Relaxed structures from a DFT study of these cases:
- tricarbonyl(trimethylenemethane)ruthenium adsorbed on a full inhibitor layer of 1,2,4-triazole (bound by triazole → C2H2N3* + ½ H2; 5.4 per nm²) on bare Cu(111)
- the reaction [C2H2N3]* + Ru(tmm)(CO)3 → [C2H2N3]Ru(tmm)(CO)2* + CO (Ru(tmm)(CO)3 = tricarbonyl(trimethylenemethane)ruthenium) at a full inhibitor layer of 1,2,4-triazole (bound by triazole → C2H2N3* + ½ H2; 5.4 per nm²) on bare Cu(111)
- the reaction Ru(tmm)(CO)3 → Ru(tmm)(CO)2* + CO* (Ru(tmm)(CO)3 = tricarbonyl(trimethylenemethane)ruthenium) at a full inhibitor layer of 1,2,4-triazole (bound by triazole → C2H2N3* + ½ H2; 5.4 per nm²) on bare Cu(111)
- the reaction Ru(tmm)(CO)3 → Ru(CO)3* + tmm* (Ru(tmm)(CO)3 = tricarbonyl(trimethylenemethane)ruthenium) at a full inhibitor layer of 1,2,4-triazole (bound by triazole → C2H2N3* + ½ H2; 5.4 per nm²) on bare Cu(111)
- tricarbonyl(trimethylenemethane)ruthenium adsorbed on a full inhibitor layer of 1,2,4-triazole (bound by triazole → C2H2N3* + ½ H2; 5.4 per nm²), less one molecule per cell, on bare Cu(111)
- the reaction [C2H2N3]* + Ru(tmm)(CO)3 → [C2H2N3]Ru(tmm)(CO)2* + CO (Ru(tmm)(CO)3 = tricarbonyl(trimethylenemethane)ruthenium) at a full inhibitor layer of 1,2,4-triazole (bound by triazole → C2H2N3* + ½ H2; 5.4 per nm²), less one molecule per cell, on bare Cu(111)
- the reaction Ru(tmm)(CO)3 → Ru(tmm)(CO)2* + CO* (Ru(tmm)(CO)3 = tricarbonyl(trimethylenemethane)ruthenium) at a full inhibitor layer of 1,2,4-triazole (bound by triazole → C2H2N3* + ½ H2; 5.4 per nm²), less one molecule per cell, on bare Cu(111)

They can include metastable forms and reference structures, such as a clean host or a free molecule. Learned potentials proposed many of the starting structures, and made any amorphous part.

A slab (C23Cu108H22N24O3Ru), relaxed in r2SCAN+rVV10 with the first 54 atoms held:
181
Lattice="13.0813 0 0 -6.5407 11.3288 0 0 0 30" pbc="T T F"
Cu 2.907 0 6
Cu 7.267 0 6
Cu 11.628 0 6
Cu 0.727 1.259 6
Cu 5.087 1.259 6
Cu 9.448 1.259 6
Cu -1.454 2.518 6
Cu 2.907 2.518 6
Cu 7.267 2.518 6
Cu 0.727 3.776 6
Cu 5.087 3.776 6
Cu 9.448 3.776 6
Cu -1.454 5.035 6
Cu 2.907 5.035 6
Cu 7.267 5.035 6
Cu -3.634 6.294 6
Cu 0.727 6.294 6
Cu 5.087 6.294 6
Cu -1.454 7.553 6
Cu 2.907 7.553 6
Cu 7.267 7.553 6
Cu -3.634 8.811 6
Cu 0.727 8.811 6
Cu 5.087 8.811 6
Cu -5.814 10.07 6
Cu -1.453 10.07 6
Cu 2.907 10.07 6
Cu 1.454 0 8.056
Cu 5.814 0 8.056
Cu 10.174 0 8.056
Cu -0.727 1.259 8.056
Cu 3.634 1.259 8.056
Cu 7.994 1.259 8.056
Cu 1.454 2.518 8.056
Cu 5.814 2.518 8.056
Cu 10.174 2.518 8.056
Cu -0.727 3.776 8.056
Cu 3.634 3.776 8.056
Cu 7.994 3.776 8.056
Cu -2.907 5.035 8.056
Cu 1.454 5.035 8.056
Cu 5.814 5.035 8.056
Cu -0.727 6.294 8.056
Cu 3.634 6.294 8.056
Cu 7.994 6.294 8.056
Cu -2.907 7.553 8.056
Cu 1.454 7.553 8.056
Cu 5.814 7.553 8.056
Cu -5.087 8.811 8.056
Cu -0.727 8.811 8.056
Cu 3.634 8.811 8.056
Cu -2.907 10.07 8.056
Cu 1.454 10.07 8.056
Cu 5.814 10.07 8.056
Cu -4.352 10.034 10.047
Cu 13.063 0.002 10.107
Cu 2.162 1.279 10.096
Cu 6.531 1.26 10.054
Cu 0.009 2.515 10.135
Cu 8.719 2.469 10.12
Cu 4.339 2.555 10.091
Cu 10.904 3.749 10.143
Cu 2.168 3.767 10.095
Cu -0.03 5.021 10.1
Cu 4.389 5.035 10.117
Cu 8.695 4.98 10.094
Cu -2.194 6.263 10.107
Cu 2.163 6.305 10.087
Cu -0.041 7.533 10.137
Cu 4.355 7.52 10.098
Cu 8.691 7.534 10.099
Cu -2.176 8.801 10.101
Cu 2.145 8.799 10.094
Cu 6.547 8.801 10.074
Cu -0.015 10.061 10.118
Cu 4.348 10.066 10.115
Cu -2.195 11.31 10.076
Cu 2.183 11.302 10.13
Cu 10.897 1.245 10.159
Cu 6.535 3.765 10.188
Cu 6.544 6.271 10.177
Cu 5.016 1.284 12.005
Cu 2.927 5.063 12.031
Cu 9.374 6.246 12.04
Cu 5.133 8.782 12.041
Cu 2.884 0.004 12.054
Cu 7.207 2.475 12.147
Cu 9.477 3.654 12.111
Cu 0.772 3.836 12.144
Cu 0.758 6.31 12.117
Cu 2.923 7.554 12.138
Cu -3.642 8.768 12.113
Cu 0.559 8.794 12.147
Cu 2.905 9.996 12.143
Cu -5.766 10.065 12.089
Cu 0.657 11.326 12.088
Cu 9.538 1.149 12.21
Cu 0.738 1.255 12.221
Cu -1.379 2.519 12.177
Cu 2.86 2.509 12.194
Cu 5.088 3.796 12.224
Cu -1.546 5.038 12.202
Cu 5.041 6.278 12.233
Cu -1.562 7.499 12.178
Cu 7.292 7.605 12.196
Cu -1.504 10.179 12.169
Cu 5.1 11.186 12.221
Cu 7.261 5.043 12.262
C -4.857 11.091 13.531
N 7.381 1.275 13.759
N 0.566 5.122 13.81
N 2.574 8.903 13.814
N -0.766 1.78 13.929
N -2.375 8.341 13.891
N 8.697 0.934 14.027
N 9.092 3.948 13.975
N 6.537 7.663 14.026
N 1.208 8.755 14.007
N -1.847 9.611 14.047
N 11.859 0.485 14.116
N 3.362 2.785 14.087
N 4.525 3.526 14.1
N 8.072 4.862 14.104
N -0.795 5.21 14.066
N 5.482 6.78 14.111
O -4.837 11.038 14.7
C 6.72 1.111 14.923
H 5.666 1.321 15.011
C 1.172 5.347 14.996
C 3.106 8.901 15.049
C -0.34 2.187 15.138
H 2.247 5.331 15.1
C -2.922 8.024 15.074
C 9.537 3.705 15.203
H 4.161 9.029 15.214
C 8.708 0.596 15.312
H 0.084 3.161 15.312
H -3.44 7.097 15.264
C 6.718 8.14 15.262
C 1.046 8.655 15.322
C -2.103 9.964 15.291
C 12.062 0.228 15.405
C 3.099 2.503 15.367
H 10.342 3.018 15.407
C 4.869 3.625 15.387
C 7.999 5.111 15.417
C -0.887 5.476 15.366
C 5.115 6.794 15.393
H 7.489 8.854 15.509
H 2.245 1.921 15.68
H 5.769 4.119 15.712
H -1.817 10.902 15.736
H 9.6 0.287 15.831
H 4.295 6.21 15.779
H 0.084 8.515 15.79
N 7.503 0.695 15.903
H -1.828 5.572 15.883
H 7.301 5.804 15.859
H 5.304 10.609 15.872
N 0.309 5.564 15.978
N 2.202 8.739 16.004
N -2.764 9.002 15.972
N -0.49 1.264 16.077
N 8.888 4.412 16.133
N 5.858 7.618 16.144
N 4.01 3.012 16.205
H -3.461 6.263 17.667
C -5.084 9.799 17.889
O 6.908 10.171 17.903
Ru -3.327 9.134 18.048
H -1.2 7.199 18.101
C -3.855 6.975 18.383
C -2.528 10.819 18.365
O 4.498 0.492 18.653
H 8.198 6.805 18.681
C -1.647 7.855 18.842
C -2.954 7.554 19.329
H -0.953 8.38 19.487
C -3.534 8.582 20.148
H -4.558 8.46 20.48
H -2.889 9.138 20.817

A slab (C16Cu108H16N24), relaxed in r2SCAN+rVV10 with the first 54 atoms held:
164
Lattice="13.0813 0 0 -6.5407 11.3288 0 0 0 25" pbc="T T F"
Cu 2.907 0 6
Cu 7.267 0 6
Cu 11.628 0 6
Cu 0.727 1.259 6
Cu 5.087 1.259 6
Cu 9.448 1.259 6
Cu -1.454 2.518 6
Cu 2.907 2.518 6
Cu 7.267 2.518 6
Cu 0.727 3.776 6
Cu 5.087 3.776 6
Cu 9.448 3.776 6
Cu -1.454 5.035 6
Cu 2.907 5.035 6
Cu 7.267 5.035 6
Cu -3.634 6.294 6
Cu 0.727 6.294 6
Cu 5.087 6.294 6
Cu -1.454 7.553 6
Cu 2.907 7.553 6
Cu 7.267 7.553 6
Cu -3.634 8.811 6
Cu 0.727 8.811 6
Cu 5.087 8.811 6
Cu -5.814 10.07 6
Cu -1.453 10.07 6
Cu 2.907 10.07 6
Cu 1.454 0 8.056
Cu 5.814 0 8.056
Cu 10.174 0 8.056
Cu -0.727 1.259 8.056
Cu 3.634 1.259 8.056
Cu 7.994 1.259 8.056
Cu 1.454 2.518 8.056
Cu 5.814 2.518 8.056
Cu 10.174 2.518 8.056
Cu -0.727 3.776 8.056
Cu 3.634 3.776 8.056
Cu 7.994 3.776 8.056
Cu -2.907 5.035 8.056
Cu 1.454 5.035 8.056
Cu 5.814 5.035 8.056
Cu -0.727 6.294 8.056
Cu 3.634 6.294 8.056
Cu 7.994 6.294 8.056
Cu -2.907 7.553 8.056
Cu 1.454 7.553 8.056
Cu 5.814 7.553 8.056
Cu -5.087 8.811 8.056
Cu -0.727 8.811 8.056
Cu 3.634 8.811 8.056
Cu -2.907 10.07 8.056
Cu 1.454 10.07 8.056
Cu 5.814 10.07 8.056
Cu 2.179 1.267 10.082
Cu 6.535 1.258 10.063
Cu 10.908 1.252 10.15
Cu -0.01 2.53 10.116
Cu 4.343 2.547 10.095
Cu 8.719 2.476 10.127
Cu 2.169 3.757 10.091
Cu -0.03 5.022 10.105
Cu 4.393 5.03 10.119
Cu 8.694 4.981 10.098
Cu -2.188 6.262 10.115
Cu 2.164 6.304 10.086
Cu -0.039 7.528 10.134
Cu 4.35 7.519 10.096
Cu 8.691 7.531 10.096
Cu -2.175 8.794 10.098
Cu 2.146 8.802 10.096
Cu 6.535 8.78 10.066
Cu -4.358 10.045 10.065
Cu -0.02 10.06 10.124
Cu 4.346 10.068 10.114
Cu -2.183 11.307 10.073
Cu 2.178 11.302 10.129
Cu 6.518 11.317 10.069
Cu 6.535 3.759 10.2
Cu 10.899 3.754 10.162
Cu 6.544 6.27 10.184
Cu 5.015 1.268 12.012
Cu 2.923 5.048 12.024
Cu 9.373 6.262 12.04
Cu 5.124 8.783 12.038
Cu 0.734 1.234 12.066
Cu 9.468 3.684 12.135
Cu 0.769 3.801 12.141
Cu 0.757 6.293 12.118
Cu 2.911 7.554 12.141
Cu -3.667 8.802 12.085
Cu 0.57 8.785 12.134
Cu -5.776 10.067 12.053
Cu -3.686 11.31 12.067
Cu 0.647 11.313 12.107
Cu 9.559 1.165 12.168
Cu -1.38 2.526 12.22
Cu 2.841 2.455 12.177
Cu 7.209 2.454 12.172
Cu 5.07 3.778 12.243
Cu -1.54 5.05 12.226
Cu 5.027 6.277 12.229
Cu -1.565 7.511 12.189
Cu 7.296 7.607 12.213
Cu 2.924 10.005 12.153
Cu -1.528 10.168 12.178
Cu 5.145 11.206 12.185
Cu 7.242 5.031 12.262
N 7.456 1.182 13.782
N 0.607 5.018 13.796
N 2.57 8.957 13.845
N -2.223 8.278 13.927
N 12.019 0.454 14.038
N 8.81 0.971 13.991
N -0.931 1.826 14.036
N 9.072 4.005 14
N 6.555 7.629 14.044
N 1.201 8.771 13.985
N -1.924 9.621 14.041
N 3.353 2.659 14.055
N 4.487 3.438 14.116
N 7.965 4.814 14.118
N -0.737 5.197 14.087
N 5.442 6.819 14.094
C 6.888 1.081 15.004
H 2.337 5.132 15.029
C 1.263 5.225 14.957
C -2.937 7.976 15.022
C 3.044 9.006 15.102
C 12.454 0.053 15.234
H 5.826 1.2 15.155
C -0.42 2.133 15.235
C 9.561 3.862 15.228
H -3.338 6.988 15.2
C -2.477 10.011 15.19
C 8.936 0.767 15.294
C 3.072 2.317 15.315
C 6.738 8.077 15.289
C 0.982 8.702 15.293
H 4.084 9.179 15.319
H 10.43 3.261 15.436
C 4.798 3.505 15.414
C 7.886 5.101 15.422
C -0.77 5.5 15.382
C 5.04 6.848 15.366
H -0.198 3.141 15.543
H 5.925 10.347 15.536
H 2.222 1.705 15.582
H 7.57 8.708 15.568
H -2.411 11.024 15.558
H 4.172 6.315 15.722
H 0.001 8.548 15.714
H 9.886 0.573 15.768
H 5.667 4.027 15.779
N -3.107 9.019 15.835
H -1.684 5.678 15.925
H 7.121 5.722 15.852
N 7.767 0.832 15.959
N -0.228 1.063 16.011
N 0.447 5.521 15.958
N 2.103 8.841 16.02
N 8.858 4.533 16.145
N 5.816 7.615 16.143
N 3.947 2.825 16.191

A slab (C23Cu108H22N24O3Ru), relaxed in r2SCAN+rVV10 with the first 54 atoms held:
181
Lattice="13.0813 0 0 -6.5407 11.3288 0 0 0 30" pbc="T T F"
Cu 2.907 0 6
Cu 7.267 0 6
Cu 11.628 0 6
Cu 0.727 1.259 6
Cu 5.087 1.259 6
Cu 9.448 1.259 6
Cu -1.454 2.518 6
Cu 2.907 2.518 6
Cu 7.267 2.518 6
Cu 0.727 3.776 6
Cu 5.087 3.776 6
Cu 9.448 3.776 6
Cu -1.454 5.035 6
Cu 2.907 5.035 6
Cu 7.267 5.035 6
Cu -3.634 6.294 6
Cu 0.727 6.294 6
Cu 5.087 6.294 6
Cu -1.454 7.553 6
Cu 2.907 7.553 6
Cu 7.267 7.553 6
Cu -3.634 8.811 6
Cu 0.727 8.811 6
Cu 5.087 8.811 6
Cu -5.814 10.07 6
Cu -1.453 10.07 6
Cu 2.907 10.07 6
Cu 1.454 0 8.056
Cu 5.814 0 8.056
Cu 10.174 0 8.056
Cu -0.727 1.259 8.056
Cu 3.634 1.259 8.056
Cu 7.994 1.259 8.056
Cu 1.454 2.518 8.056
Cu 5.814 2.518 8.056
Cu 10.174 2.518 8.056
Cu -0.727 3.776 8.056
Cu 3.634 3.776 8.056
Cu 7.994 3.776 8.056
Cu -2.907 5.035 8.056
Cu 1.454 5.035 8.056
Cu 5.814 5.035 8.056
Cu -0.727 6.294 8.056
Cu 3.634 6.294 8.056
Cu 7.994 6.294 8.056
Cu -2.907 7.553 8.056
Cu 1.454 7.553 8.056
Cu 5.814 7.553 8.056
Cu -5.087 8.811 8.056
Cu -0.727 8.811 8.056
Cu 3.634 8.811 8.056
Cu -2.907 10.07 8.056
Cu 1.454 10.07 8.056
Cu 5.814 10.07 8.056
Cu 2.152 1.243 10.112
Cu 6.532 1.255 10.073
Cu 10.87 1.273 10.121
Cu 4.344 2.524 10.099
Cu 2.171 3.733 10.113
Cu 6.514 3.739 10.129
Cu 0.008 4.996 10.105
Cu 4.37 5.035 10.12
Cu 8.742 5.018 10.097
Cu -2.181 6.269 10.096
Cu 2.168 6.272 10.111
Cu 6.537 6.271 10.068
Cu 0.007 7.544 10.093
Cu 4.343 7.535 10.146
Cu -2.206 8.818 10.108
Cu 2.162 8.776 10.107
Cu 6.514 8.765 10.088
Cu -4.375 10.027 10.067
Cu -0.019 10.037 10.141
Cu 4.357 10.046 10.091
Cu -2.178 11.301 10.078
Cu 2.172 11.327 10.071
Cu 6.528 11.32 10.064
Cu -0.018 2.493 10.156
Cu 8.709 2.511 10.163
Cu 10.898 3.766 10.188
Cu 8.718 7.526 10.153
Cu 5.065 1.227 12.048
Cu 7.286 5 12.034
Cu -1.461 7.604 12.031
Cu 7.25 10.013 12.03
Cu 2.882 10.059 12.048
Cu -3.642 11.251 12.037
Cu 7.247 0.004 12.06
Cu 2.918 4.999 12.082
Cu 0.701 6.329 12.119
Cu 7.261 7.488 12.133
Cu 5.076 11.322 12.06
Cu 0.754 1.12 12.186
Cu 9.459 1.182 12.2
Cu 2.914 2.371 12.158
Cu 7.165 2.519 12.187
Cu 11.585 2.53 12.222
Cu 0.809 3.664 12.169
Cu 9.408 3.733 12.216
Cu 5.083 3.835 12.212
Cu -1.409 5.069 12.165
Cu -3.59 6.32 12.177
Cu 5.141 6.277 12.175
Cu 2.939 7.469 12.174
Cu -3.702 8.784 12.2
Cu 0.7 8.863 12.215
Cu 5.03 8.92 12.173
Cu -1.44 10.102 12.245
N -0.135 5.508 13.791
N 6.007 7.131 13.863
N 0.01 1.098 14.008
N 8.645 1.085 14.008
N 7.447 1.77 13.995
N 3.551 2.543 14.008
N 0.633 4.372 14.013
N 2.341 7.647 14.028
N 5.483 8.403 14.015
N -1.098 1.913 14.058
N 4.327 3.682 14.062
N 9.236 4.409 14.085
N 9.532 5.754 14.069
N 1.323 8.577 14.061
N -3.309 9.272 14.062
N -2.106 9.943 14.115
C -0.438 5.981 15.016
C 6.412 6.769 15.096
C 8.723 0.524 15.219
C 6.91 1.578 15.201
H -1.007 6.885 15.162
C 0.202 0.671 15.26
C 11.614 1.926 15.337
C 3.309 2.208 15.276
C 0.713 4.258 15.332
H 6.88 5.815 15.295
C 9.505 6.158 15.331
C 2.649 7.404 15.303
C 5.606 8.693 15.303
C -3.886 9.469 15.252
C -2.059 10.486 15.334
C 4.461 3.954 15.365
C 9.027 4.097 15.358
C 1.113 8.825 15.356
H 5.974 2.02 15.506
H -4.84 9.037 15.519
H 3.018 11.241 15.526
H -5.54 11.327 15.533
H 2.74 1.337 15.555
H 3.414 6.7 15.596
H 10.787 2.513 15.696
H 8.741 3.124 15.719
H 5.012 4.798 15.744
H -3.37 7.162 15.655
H 0.372 9.526 15.701
H 5.275 9.629 15.73
H -1.224 11.073 15.682
H 1.241 3.459 15.826
N 7.672 0.814 15.994
N 0.059 5.235 15.989
N 6.18 7.702 16.012
N 12.388 1.163 16.119
N -3.141 10.215 16.073
N 3.853 3.06 16.15
N 9.187 5.157 16.168
N 1.916 8.122 16.159
C -1.328 7.924 17.547
H 9.943 2.638 17.989
O 5.723 4.927 18.099
C 6.871 5.042 18.117
H -1.567 4.536 18.301
Ru 8.735 5.239 18.266
C 8.659 7.12 18.4
O -4.474 8.262 18.533
O -0.974 8.204 18.577
C 9.273 3.101 18.708
H 8.453 2.483 19.049
C -2.249 4.924 19.051
C 9.822 4.078 19.594
H -1.877 5.74 19.656
C 8.846 4.766 20.396
H 7.998 4.207 20.771
H 9.175 5.589 21.018

A slab (C22Cu108H22N24O2Ru), relaxed in r2SCAN+rVV10 with the first 54 atoms held:
179
Lattice="13.0813 0 0 -6.5407 11.3288 0 0 0 30" pbc="T T F"
Cu 2.907 0 6
Cu 7.267 0 6
Cu 11.628 0 6
Cu 0.727 1.259 6
Cu 5.087 1.259 6
Cu 9.448 1.259 6
Cu -1.454 2.518 6
Cu 2.907 2.518 6
Cu 7.267 2.518 6
Cu 0.727 3.776 6
Cu 5.087 3.776 6
Cu 9.448 3.776 6
Cu -1.454 5.035 6
Cu 2.907 5.035 6
Cu 7.267 5.035 6
Cu -3.634 6.294 6
Cu 0.727 6.294 6
Cu 5.087 6.294 6
Cu -1.454 7.553 6
Cu 2.907 7.553 6
Cu 7.267 7.553 6
Cu -3.634 8.811 6
Cu 0.727 8.811 6
Cu 5.087 8.811 6
Cu -5.814 10.07 6
Cu -1.453 10.07 6
Cu 2.907 10.07 6
Cu 1.454 0 8.056
Cu 5.814 0 8.056
Cu 10.174 0 8.056
Cu -0.727 1.259 8.056
Cu 3.634 1.259 8.056
Cu 7.994 1.259 8.056
Cu 1.454 2.518 8.056
Cu 5.814 2.518 8.056
Cu 10.174 2.518 8.056
Cu -0.727 3.776 8.056
Cu 3.634 3.776 8.056
Cu 7.994 3.776 8.056
Cu -2.907 5.035 8.056
Cu 1.454 5.035 8.056
Cu 5.814 5.035 8.056
Cu -0.727 6.294 8.056
Cu 3.634 6.294 8.056
Cu 7.994 6.294 8.056
Cu -2.907 7.553 8.056
Cu 1.454 7.553 8.056
Cu 5.814 7.553 8.056
Cu -5.087 8.811 8.056
Cu -0.727 8.811 8.056
Cu 3.634 8.811 8.056
Cu -2.907 10.07 8.056
Cu 1.454 10.07 8.056
Cu 5.814 10.07 8.056
Cu 8.713 0 10.071
Cu 2.153 1.244 10.111
Cu 6.532 1.257 10.076
Cu 10.872 1.275 10.12
Cu 4.346 2.526 10.099
Cu 2.172 3.733 10.11
Cu 6.516 3.739 10.131
Cu 0.009 5 10.108
Cu 4.373 5.036 10.12
Cu 8.743 5.02 10.097
Cu -2.18 6.271 10.097
Cu 2.166 6.274 10.107
Cu 6.538 6.272 10.066
Cu 0.009 7.547 10.097
Cu 4.345 7.537 10.143
Cu -2.206 8.821 10.107
Cu 2.162 8.779 10.109
Cu 6.514 8.766 10.088
Cu -4.375 10.031 10.065
Cu -0.016 10.038 10.146
Cu 4.358 10.048 10.093
Cu -2.177 11.304 10.08
Cu 6.529 11.322 10.063
Cu -0.017 2.496 10.154
Cu 8.71 2.513 10.162
Cu 10.899 3.77 10.189
Cu 8.719 7.529 10.151
Cu 7.287 4.999 12.033
Cu -1.46 7.608 12.032
Cu 7.247 10.015 12.027
Cu 2.883 10.062 12.05
Cu -3.643 11.253 12.037
Cu 7.248 0.007 12.062
Cu 5.063 1.229 12.054
Cu 2.917 5 12.073
Cu 0.7 6.332 12.128
Cu 7.26 7.487 12.131
Cu 5.079 11.323 12.06
Cu 0.754 1.124 12.184
Cu 9.466 1.185 12.194
Cu 2.914 2.378 12.154
Cu 7.169 2.517 12.193
Cu 11.588 2.537 12.219
Cu 0.809 3.671 12.164
Cu 9.408 3.735 12.216
Cu 5.085 3.837 12.22
Cu -1.409 5.075 12.171
Cu -3.59 6.323 12.173
Cu 5.139 6.277 12.171
Cu 2.939 7.469 12.163
Cu -3.705 8.788 12.193
Cu 0.705 8.867 12.232
Cu 5.03 8.92 12.177
Cu -1.436 10.103 12.245
N -0.138 5.504 13.814
N 6.012 7.126 13.855
N -0.001 1.09 14.001
N 8.67 1.088 14.006
N 7.459 1.75 13.996
N 3.586 2.498 13.999
N 0.642 4.371 14.007
N 2.345 7.617 14.014
N 5.489 8.396 14.02
N -3.327 9.304 14.049
N -1.095 1.925 14.057
N 4.365 3.634 14.081
N 9.236 4.411 14.087
N 9.525 5.756 14.064
N 1.337 8.555 14.079
N -2.102 9.934 14.115
C -0.42 5.956 15.052
C 6.401 6.743 15.088
C 8.757 0.517 15.21
C 6.922 1.532 15.199
H -0.991 6.857 15.216
C 0.187 0.659 15.254
C 11.623 1.946 15.337
C 3.331 2.14 15.259
C 0.746 4.238 15.323
H 6.863 5.785 15.275
C 9.495 6.166 15.323
C 2.683 7.357 15.279
C 5.596 8.665 15.315
C -3.88 9.458 15.256
C 4.487 3.881 15.39
C 9.027 4.104 15.362
C 1.162 8.792 15.383
C -2.019 10.412 15.36
H 2.755 1.266 15.514
H 5.975 1.949 15.506
H 3.448 6.643 15.543
H -4.844 9.044 15.517
H 3.063 11.247 15.513
H -5.566 11.301 15.523
H -3.399 7.177 15.64
H 10.808 2.547 15.699
H 8.747 3.131 15.727
H -1.165 10.963 15.721
H 1.289 3.435 15.795
H 5.037 4.715 15.792
H 0.44 9.496 15.758
H 5.262 9.594 15.753
N 7.698 0.776 15.986
N 0.097 5.199 16.006
N 6.159 7.661 16.015
N 12.386 1.169 16.115
N -3.097 10.135 16.102
N 3.868 2.973 16.153
N 9.183 5.17 16.166
N 1.979 8.073 16.159
H 10.146 2.762 18.038
H -1.49 4.767 18.232
O 5.783 4.787 18.159
C 6.921 4.972 18.161
Ru 8.774 5.284 18.266
C 8.599 7.163 18.358
O -4.587 8.301 18.484
C 9.469 3.205 18.763
C -2.171 5.139 18.989
H 8.704 2.546 19.154
H -1.837 6.005 19.546
C 9.978 4.249 19.597
C 8.981 4.897 20.406
H 8.186 4.294 20.827
H 9.272 5.761 20.99

A slab (C21Cu108H20N21O3Ru), relaxed in r2SCAN+rVV10 with the first 54 atoms held:
174
Lattice="13.0813 0 0 -6.5407 11.3288 0 0 0 27.5" pbc="T T F"
Cu 2.907 0 6
Cu 7.267 0 6
Cu 11.628 0 6
Cu 0.727 1.259 6
Cu 5.087 1.259 6
Cu 9.448 1.259 6
Cu -1.454 2.518 6
Cu 2.907 2.518 6
Cu 7.267 2.518 6
Cu 0.727 3.776 6
Cu 5.087 3.776 6
Cu 9.448 3.776 6
Cu -1.454 5.035 6
Cu 2.907 5.035 6
Cu 7.267 5.035 6
Cu -3.634 6.294 6
Cu 0.727 6.294 6
Cu 5.087 6.294 6
Cu -1.454 7.553 6
Cu 2.907 7.553 6
Cu 7.267 7.553 6
Cu -3.634 8.811 6
Cu 0.727 8.811 6
Cu 5.087 8.811 6
Cu -5.814 10.07 6
Cu -1.453 10.07 6
Cu 2.907 10.07 6
Cu 1.454 0 8.055
Cu 5.814 0 8.055
Cu 10.174 0 8.055
Cu -0.727 1.259 8.055
Cu 3.634 1.259 8.055
Cu 7.994 1.259 8.055
Cu 1.454 2.518 8.055
Cu 5.814 2.518 8.055
Cu 10.174 2.518 8.055
Cu -0.727 3.776 8.055
Cu 3.634 3.776 8.055
Cu 7.994 3.776 8.055
Cu -2.907 5.035 8.055
Cu 1.454 5.035 8.055
Cu 5.814 5.035 8.055
Cu -0.727 6.294 8.055
Cu 3.634 6.294 8.055
Cu 7.994 6.294 8.055
Cu -2.907 7.553 8.055
Cu 1.454 7.553 8.055
Cu 5.814 7.553 8.055
Cu -5.087 8.811 8.055
Cu -0.727 8.811 8.055
Cu 3.634 8.811 8.055
Cu -2.907 10.07 8.055
Cu 1.454 10.07 8.055
Cu 5.814 10.07 8.055
Cu 8.724 0.01 10.07
Cu 2.178 1.253 10.105
Cu 6.537 1.259 10.073
Cu -0.024 2.503 10.078
Cu 4.333 2.505 10.091
Cu 6.541 3.746 10.107
Cu 10.878 3.737 10.138
Cu 2.192 3.755 10.123
Cu -0.01 5.035 10.099
Cu 4.331 5.027 10.089
Cu 8.734 5.02 10.127
Cu 2.157 6.248 10.137
Cu -2.2 6.289 10.077
Cu 6.546 6.287 10.098
Cu 0.012 7.541 10.117
Cu 4.34 7.544 10.075
Cu -2.201 8.809 10.126
Cu 2.153 8.801 10.073
Cu 6.518 8.766 10.114
Cu -4.37 10.038 10.068
Cu -0.014 10.04 10.142
Cu 4.378 10.057 10.122
Cu -2.179 11.289 10.093
Cu 6.518 11.312 10.074
Cu 10.898 1.243 10.16
Cu 8.716 2.51 10.172
Cu 8.704 7.542 10.178
Cu 7.25 10.042 12.035
Cu 2.887 10.062 12.045
Cu 7.265 0.017 12.057
Cu 0.73 1.218 12.066
Cu 5.052 1.24 12.053
Cu 0.723 3.756 12.057
Cu 5.055 3.772 12.079
Cu -1.46 5.037 12.074
Cu 7.229 5.018 12.089
Cu 5.061 6.258 12.067
Cu 2.87 7.537 12.059
Cu -1.448 7.564 12.058
Cu -3.666 11.296 12.079
Cu 9.501 1.195 12.177
Cu 2.885 2.416 12.217
Cu 7.161 2.53 12.206
Cu -1.417 2.567 12.208
Cu 9.407 3.733 12.228
Cu 2.91 5.058 12.237
Cu 0.67 6.219 12.216
Cu -3.602 6.34 12.178
Cu 7.26 7.506 12.234
Cu -3.687 8.829 12.2
Cu 4.98 8.769 12.164
Cu 0.772 8.861 12.215
Cu -1.398 10.094 12.228
Cu 5.108 11.23 12.205
N 12.063 0.526 14.032
N 8.788 1.19 14.014
N 7.553 1.793 13.991
N -0.977 1.903 14.015
N -3.285 5.764 14.017
N 5.327 8.245 14.013
N -3.344 9.518 14.02
N 2.91 3.018 14.074
N 3.002 4.393 14.088
N 9.561 4.407 14.082
N 0.559 6.871 14.066
N 6.611 7.755 14.094
N 0.871 8.213 14.071
N -2.024 9.909 14.096
C 8.874 0.592 15.203
C 6.99 1.513 15.166
C -0.563 2.264 15.233
O 6.307 4.483 15.155
C -3.872 9.805 15.217
C 12.456 0.173 15.26
C -2.963 6.139 15.259
C 0.433 6.527 15.349
C 4.837 8.194 15.253
C -1.864 10.382 15.334
H 6.005 1.867 15.433
C 2.963 2.635 15.352
C 9.742 4.078 15.36
C 3.112 4.729 15.374
C 6.795 7.458 15.379
C 0.918 8.564 15.357
H 9.751 0.043 15.512
H -0.443 3.297 15.522
H -2.712 7.159 15.515
H 3.832 8.511 15.494
H -4.903 9.605 15.458
H 5.969 10.472 15.58
H 2.898 1.6 15.658
H 9.619 3.071 15.725
H 0.189 5.525 15.664
H 3.211 5.752 15.704
H 7.72 7.043 15.749
H 1.134 9.572 15.68
H -0.917 10.745 15.702
N 7.777 0.77 15.954
N -0.343 1.222 16.04
N 10.09 5.121 16.125
N 5.723 7.725 16.137
N -2.986 10.334 16.062
N 3.086 3.671 16.191
N 0.652 7.547 16.184
C 6.407 4.485 16.306
H 5.927 1.754 17.889
H 8.296 2.352 17.862
Ru 6.49 4.55 18.193
C 4.811 5.464 18.348
C 7.586 6.117 18.302
O 8.257 7.04 18.374
O 3.812 6.006 18.458
C 5.771 2.48 18.677
C 8.111 3.064 18.656
H 8.98 3.513 19.12
H 4.8 2.464 19.156
C 6.912 2.919 19.421
C 6.656 3.966 20.358
H 5.708 3.979 20.881
H 7.492 4.427 20.868
